Within DFT (PBEsol), Sc₄Fe [I4/m] is found to have a formation energy of -0.08 eV per atom. Within r2SCAN meta-GGA, Pb₃MgO [Pm3̄m] is found to have a density of 8.774 g/cm³, a mean distance to the nearest neighbour of 2.709 Å, a lattice constant a of 5.004 Å and a mean distance from the Pb site to its 2 nearest neighbours of 2.502 Å. Within GFN1-xTB (tight binding), Ge₇C [Pmm2] (biaxial ε_∥ = +1%, (010) plane) is found to have a density of states within about 0.2 eV of the Fermi level of 0.065 states/eV per atom, an energy relative to the unstrained cell of 1.760 meV/atom and a mean in-plane stress, positive in tension of 1.312 GPa. L1₁-ordered PtCu (-1.5% [112̄0] uniaxial strain, lateral dimensions fixed) was studied in r2SCAN meta-GGA, where its density of states within about 0.2 eV of the Fermi level equals 0.381 states/eV per atom, its mean Fermi velocity equals 8.224 10⁵ m/s, its energy relative to the unstrained cell equals 3.967 meV/atom and its uniaxial stress, positive in tension equals -6.043 GPa. Fe₃Pd₅ [P4/mmm] (-2.4% [100] uniaxial strain, lateral dimensions fixed) was studied in r2SCAN meta-GGA, where its density of states within about 0.2 eV of the Fermi level equals 0.562 states/eV per atom, its spin polarisation near the Fermi level equals -55.23 % and its largest spin moment on one atom equals 3.221 μB. BaMgCo₅P₂ [P4/mmm] was studied in DFT (PBEsol), where its formation energy equals -0.36 eV per atom. ordered ZrS₀.₂Se₁.₈ [P3m1] was studied in r2SCAN+D3(BJ), where its density equals 5.260 g/cm³, its mean distance to the nearest neighbour equals 2.672 Å, its lattice constant a equals 3.773 Å, its lattice constant c equals 30.69 Å and its mean distance from the Zr site to its 6 nearest neighbours equals 2.676 Å. Within rMGGAC, AuSbSe [C2/m] (same cell size and shape as AuSbTe) is found to have a density of states within about 0.2 eV of the Fermi level of 0.183 states/eV per atom.